Computed values

With r²SCAN, we obtain for the (210) surface of HfZrN2 (P4/mmm) a surface energy σ of 2.11 J/m^2.
With r2SCAN+rVV10, we obtain for the (114) face of chalcopyrite CdSnP2 a surface energy σ of 0.93 J/m^2.
With r²SCAN, we obtain for the (11-1) face of HfVO4 (P2/c) a surface energy σ of 1.06 J/m^2.
Calculations on the (211) face of ordered Mg0.75Zn0.25Se (P-43m) with r²SCAN yield a surface energy σ of 0.70 J/m^2.
With r²SCAN, we obtain for the (010) surface of Y2HfN3 (Immm) a surface energy σ of 1.25 J/m^2.
Calculations on the (041) face of LaGe (Cmcm) with r²SCAN yield a surface energy σ of 0.88 J/m^2.
With r²SCAN, we obtain for the (102) face of HoSbO4 (P-1) a surface energy σ of 1.34 J/m^2.
Calculations on the (110) face of ordered CuIn0.125Ga0.875O2 (P1) with r²SCAN (remark: may be polar) yield a surface energy σ of 0.82 J/m^2.
With r²SCAN, we obtain for the (111) face of Zr3Cu3O (Fd-3m) a surface energy σ of 1.71 J/m^2.
With r²SCAN, we obtain for the (0001) face of SrCuBi (P63/mmc) a surface energy σ of 0.84 J/m^2.
Calculations on the (001) face of W3Ge4 (I4/mmm) with r²SCAN yield a surface energy σ of 1.59 J/m^2.
With r²SCAN, we obtain for the (111) surface of BaMg10Al2 (Fmmm) a surface energy σ of 0.73 J/m^2.